Simulation summary

Si substituting for Sc at the coincidence interface of Al3Sc(111) with two sheets of graphene, one solute atom per 0.87 nm², matched at 3:16 surface cells, rotated by 30°, graphene strained by 1.8% and 1.8%
functional: r2SCAN+rVV10
remark: not checked against measurements; an idealized interface, with no sites tried inside the graphene
substitutional-solute segregation energy to the Al3Sc fracture surface from bulk Al3Sc (negative for favorable segregation): -1.56 eV

aluminum substituted for scandium at the coincidence-site-lattice (CSL) interface of Al3Sc(111) and Ti(0001), one antisite atom per 0.87 nm², matched at 1:4 surface cells, rotated by 0°, Ti strained by -1.6% and -1.6%
functional: r2SCAN meta-GGA
remark: not checked against measurements; an idealized interface, with no sites tried inside the Ti; the conductor would break within itself first
surface segregation energy E_seg^surf relative to the antisite in bulk Al3Sc, antisite on the Al3Sc fracture surface (negative if bound): -0.88 eV